Calculated properties

* PdCrSb2, (10-10)-oriented film, about 7 Å thick, with Si for the outermost Sb: DFT (PBEsol) mean NN distance 2.515 Å, height difference Δz between the highest and lowest atoms 4.434 Å, minimum distance d_min from a substitution site to any atom in the rest of the slab 2.426 Å
* HfNbN2 in C2/m: DFT (r2SCAN) N(E) within ~0.2 eV of EF 0.326 states/eV per atom
* Be3Zn3S4Se2 in Cm: DFT (PBE) bulk modulus B 74 GPa
* BaSrF2I2 in Imma: DFT (PBEsol) (remark: doubtful: it includes the strain energy of another functional's geometry) E_mix (ref. BaFI and SrFI, both P4/nmm) 15.73 meV per atom
* CsCl-type CsBr (110) surface in Pm-3m, 15.0 Å film: DFT (PBE) calculated bandgap energy 4.0 eV; vs expt.: bulk CsBr (Pm-3m): band gap 7.3 eV
* Sc3AlN4 in Pm-3m, neutral lithium at an interstitial site (Li_i), 32-atom cell, from the pure elements: PET-OMAD-S (machine-learned potential) formation energy E_f 2.3 eV
* ScGaO3 in R3c: DFT (PBEsol) theoretical density 5.103 g/cm³, mean NN distance 1.960 Å, cell length a 5.166 Å, unit-cell parameter c 13.74 Å, avg. distance from Ga to its 6 NNs 2.021 Å
* M'-type YTaO4 (010) surface, 16.6 Å film: DFT (PBE) specific surface energy 0.6 J/m2